formula; space group; system; theory; remark; result
CaAu2In; Fm-3m; Au(In)^{0}, 32-atom cell; DFT (r2SCAN); -; near-Fermi-level density of states (DOS, window half-width ≈ 0.4 eV) 0.343 states/eV per atom
MgCu2P2O8; P1; As(P) (site 2 of 2), 1 in 8; hybrid DFT (HSE06); doubtful; computed largest gap near E_F 3.686 eV
MoZnInF6; P312; -; DFT (r2SCAN); doubtful; conduction-band effective mass 0.95 m_e
ordered Ga0.8Al0.2P0.4As0.6; Imm2; Bi(As) (site 2 of 3), 1 in 15; DFT (LDA); -; "computed largest gap near E_F 0.818 eV; computed highest occupied to lowest unoccupied eigenvalue gap 0.818 eV"
BaCu4As2; R-3m; S substituting for As, 1 in 8; DFT-PBEsol; -; near-Fermi-level density of states (DOS, window half-width ≈ 0.4 eV) 0.282 states/eV per atom
Tl2MnSnCl6 (11-20); R-3; 11.1 Å film; HISS; "not the ground state; doubtful: it includes the strain energy of another functional's geometry"; surface energy σ 0.08 J/m^2
Zr3Zn4In2 (110); C2/m; 7.9 Å film; DFT (r2SCAN); -; surface energy σ 1.68 J/m^2
FeCo3Al2; P4/mmm; neutral Co vacancy (14-fold site), 24-atom cell, from the pure elements; DFT (r2SCAN); doubtful; E_f 1.71 eV
Cd2OS; I-42d; -; MACE-MPA-0 (machine-learned potential); -; bulk modulus B_0 71 GPa
Rb2TeBr4I2; I4/m; (101) surface, 6.4 Å film; BEEF-vdW; doubtful: it includes the strain energy of another functional's geometry; surface energy σ 0.10 J/m^2
Zr4Co7Ge3Si3; R3m; V(Co)^{0} (6-fold site), 34-atom cell, from the pure elements; PET-OMat-S (machine-learned potential); -; E_f 2.20 eV
MnGeSe4; P2/m; -; TASK; -; net spin moment 0.48 μB/atom
SiN2; Pa-3; B substituting for Si, 1 in 16; hybrid DFT (HSE06); -; "computed largest gap near E_F 6.289 eV; computed highest occupied to lowest unoccupied eigenvalue gap 0.000 eV"
chi-WCo3; -; Ga(Co), 8.33% Ga; SCAN+rVV10; -; "near-Fermi-level density of states (DOS, window half-width ≈ 0.4 eV) 0.651 states/eV per atom; spin polarisation in the vicinity of the Fermi level 11.93 %; cell spin magnetic moment 5.119 μB; maximum local spin moment 0.974 μB"
V3Ru (001); Cmcm; 8.4 Å film; HSE03; doubtful: it includes the strain energy of another functional's geometry; surface energy σ 3.17 J/m^2
Sr2Ir4SnSb3; C222; Cd(Sb) (5-fold site), 1 in 9; SevenNet-l3i5 (machine-learned potential); -; substitution energy E_sub 1.40 eV